LDA+SOC predicts that LaRu2As2 in I4/mmm, no. 139 has a density of states N(E) averaged over approximately E_F ± 0.2 eV of 0.549 states/eV per atom.